crystal & system & method & remark & result \\
\hline
adsorbed CHC on the (111) surface of molybdenum & lateral cell area: 1.2 nm² & optB88-vdW//rev-vdW-DF2 & the surface itself rearranges; at best metastable in rev-vdW-DF2; a forced packing, past saturation & mean formation energy per adsorbate at 14.1 per nm², against CH₄(g) and H₂(g) 3.05 eV \\
atomic Cl adlayer on the Si/Ti-terminated C54-TiSi₂(131) surface (a < b < c) & lateral cell area: 1.11 nm² & optB88-vdW//rev-vdW-DF2 & not checked against measurements & mean energy of formation per adsorbate from Cl₂(g) at 0.9 per nm² -2.94 eV; mean energy of formation per adsorbate from Cl₂(g) at 3.6 per nm² -2.71 eV; mean energy of formation per adsorbate from Cl₂(g) at 5.4 per nm² -2.53 eV; mean energy of formation per adsorbate from Cl₂(g) at 9.0 per nm² -2.09 eV; mean energy of formation per adsorbate from Cl₂(g) at 10.0 per nm² -1.97 eV \\
OH adsorbed on Al/Ni-terminated NiAl(110) & lateral cell area: 0.94 nm² & rev-vdW-DF2 & not checked against measurements & mean formation energy per adsorbate at 1.1 per nm², against H₂O(g) and H₂(g) -0.73 eV \\
adlayer of MeCp on Al/Sc-terminated Al3Sc(111) & lateral cell area: 2.03 nm² & optB88-vdW//rev-vdW-DF2 & not checked against measurements & mean formation energy per adsorbate at 0.5 per nm², against CH₄(g) and H₂(g) 4.82 eV; mean formation energy per adsorbate at 1.0 per nm², against CH₄(g) and H₂(g) 4.86 eV; mean formation energy per adsorbate at 1.5 per nm², against CH₄(g) and H₂(g) 4.89 eV; mean formation energy per adsorbate at 2.0 per nm², against CH₄(g) and H₂(g) 4.94 eV \\